copper oxide Cu$_{2}$O (Cmcm), CB electrons
functional: HSE06 with spin–orbit coupling
Seebeck coefficient at 300 K (doping 1e+18 per cm³): -522 μV/K
Seebeck coefficient at 300 K (doping 1e+19 per cm³): -325 μV/K
Seebeck coefficient at 300 K (doping 1e+20 per cm³): -139 μV/K
Seebeck coefficient at 300 K (doping 1e+21 per cm³): -32 μV/K

RhF3 (R-3c), electrons
functional: HSE06 with spin–orbit coupling
Seebeck coefficient at 300 K (doping 1e+18 per cm³): -737 μV/K
Seebeck coefficient at 300 K (doping 1e+19 per cm³): -539 μV/K
Seebeck coefficient at 300 K (doping 1e+20 per cm³): -342 μV/K
Seebeck coefficient at 300 K (doping 1e+21 per cm³): -162 μV/K

F7 Sb1 Zn1 (Imma), valence-band holes
functional: r²SCAN with spin–orbit coupling
Seebeck coefficient at 300 K (doping 1e+18 per cm³): 618 μV/K
Seebeck coefficient at 300 K (doping 1e+19 per cm³): 420 μV/K
Seebeck coefficient at 300 K (doping 1e+20 per cm³): 231 μV/K
Seebeck coefficient at 300 K (doping 1e+21 per cm³): 83 μV/K

AgCSO3F3 (R-3), holes
functional: r²SCAN with spin–orbit coupling
Seebeck coefficient at 300 K (doping 1e+18 per cm³): 686 μV/K
Seebeck coefficient at 300 K (doping 1e+19 per cm³): 488 μV/K
Seebeck coefficient at 300 K (doping 1e+20 per cm³): 290 μV/K
Seebeck coefficient at 300 K (doping 1e+21 per cm³): 102 μV/K

Ba3 F3 N1 (P2$_{1}$/m), valence-band holes
functional: HSE06 with spin–orbit coupling
Seebeck coefficient at 300 K (doping 1e+18 per cm³): 722 μV/K
Seebeck coefficient at 300 K (doping 1e+19 per cm³): 524 μV/K
Seebeck coefficient at 300 K (doping 1e+20 per cm³): 326 μV/K
Seebeck coefficient at 300 K (doping 1e+21 per cm³): 135 μV/K

BaSrAs2 (P-62m), holes
functional: r²SCAN with spin–orbit coupling
remark: The undoped crystal's own electrons and holes change the coefficient by 10 μV/K or more up to 10¹⁸ per cm³ at 600 K and up to 10¹⁹ at 900 K, and the second set's often at heavier doping and lower temperature too. Those values, of which some even have their sign reversed, hang on the gap, and on giving electrons and holes the same relaxation time. r2SCAN usually makes a gap too narrow. HSE06 gives these bands a gap of 0.82 eV
Seebeck coefficient at 300 K (doping 1e+18 per cm³): 452 μV/K
Seebeck coefficient at 300 K (doping 1e+19 per cm³): 259 μV/K
Seebeck coefficient at 300 K (doping 1e+20 per cm³): 103 μV/K
Seebeck coefficient at 300 K (doping 1e+21 per cm³): 37 μV/K

SmMgTl (P-62m), holes
functional: r²SCAN with spin–orbit coupling
remark: The undoped crystal's own electrons and holes change the coefficient by 10 μV/K or more up to 10²⁰ per cm³ at 300 K, up to 10²⁰ at 600 K and up to 10²¹ at 900 K, and the second set's often at heavier doping and lower temperature too. Those values, of which some even have their sign reversed, hang on the overlap, and on giving electrons and holes the same relaxation time. r2SCAN can close a real gap. In the DFT code and without spin-orbit coupling, HSE06 gives these bands no gap
Seebeck coefficient at 300 K (doping 1e+18 per cm³): -40 μV/K
Seebeck coefficient at 300 K (doping 1e+19 per cm³): -40 μV/K
Seebeck coefficient at 300 K (doping 1e+20 per cm³): -28 μV/K
Seebeck coefficient at 300 K (doping 1e+21 per cm³): 28 μV/K

Ba3 O12 Sr1 W2 Zn2 (R3m), CB electrons
functional: r²SCAN with spin–orbit coupling
Seebeck coefficient at 300 K (doping 1e+18 per cm³): -674 μV/K
Seebeck coefficient at 300 K (doping 1e+19 per cm³): -476 μV/K
Seebeck coefficient at 300 K (doping 1e+20 per cm³): -281 μV/K
Seebeck coefficient at 300 K (doping 1e+21 per cm³): -108 μV/K

CsClO3 (R3m), electrons
functional: r²SCAN with spin–orbit coupling
Seebeck coefficient at 300 K (doping 1e+18 per cm³): -598 μV/K
Seebeck coefficient at 300 K (doping 1e+19 per cm³): -401 μV/K
Seebeck coefficient at 300 K (doping 1e+20 per cm³): -217 μV/K
Seebeck coefficient at 300 K (doping 1e+21 per cm³): -77 μV/K

Cs1 Li1 O4 S1 (Pnma), CB electrons
functional: r²SCAN with spin–orbit coupling
Seebeck coefficient at 300 K (doping 1e+18 per cm³): -409 μV/K
Seebeck coefficient at 300 K (doping 1e+19 per cm³): -218 μV/K
Seebeck coefficient at 300 K (doping 1e+20 per cm³): -71 μV/K

Sr3SiO5 (I4/mcm), holes
functional: r²SCAN with spin–orbit coupling
Seebeck coefficient at 300 K (doping 1e+18 per cm³): 778 μV/K
Seebeck coefficient at 300 K (doping 1e+19 per cm³): 579 μV/K
Seebeck coefficient at 300 K (doping 1e+20 per cm³): 382 μV/K
Seebeck coefficient at 300 K (doping 1e+21 per cm³): 187 μV/K

lead telluride PbTe$_{2}$ (Pa$\bar{3}$), CB electrons
functional: r²SCAN with spin–orbit coupling
remark: The undoped crystal's own electrons and holes change the coefficient by 10 μV/K or more up to 10¹⁹ per cm³ at 300 K, up to 10²⁰ at 600 K and up to 10²¹ at 900 K, and the second set's often at heavier doping and lower temperature too. Those values, of which some even have their sign reversed, hang on the gap, and on giving electrons and holes the same relaxation time. r2SCAN can close a real gap. HSE06 gives these bands no gap
Seebeck coefficient at 300 K (doping 1e+18 per cm³): -36 μV/K
Seebeck coefficient at 300 K (doping 1e+19 per cm³): -212 μV/K
Seebeck coefficient at 300 K (doping 1e+20 per cm³): -199 μV/K
Seebeck coefficient at 300 K (doping 1e+21 per cm³): -66 μV/K